- Mo (No. 229), (100) cleavage with As replacing Mo atoms at the fracture plane, arsenic sheet concentration 2.52/nm², equivalent to 1 in every 4 primitive planar cells, neutral supercell, split at an interlayer distance of 1.58 Å: PBEsol on rescaled r2SCAN geometries (remark: not checked against measurements; may be of another magnetic state) change in rigid work of separation per As atom relative to the pure crystal -2.50 eV, critical stress σc for rigid cleavage, estimated at the r²SCAN peak-stress opening 37.9 GPa, relative change in cohesive strength vs. the pure crystal (estimated at the r2SCAN peak-stress separation) -10.1 %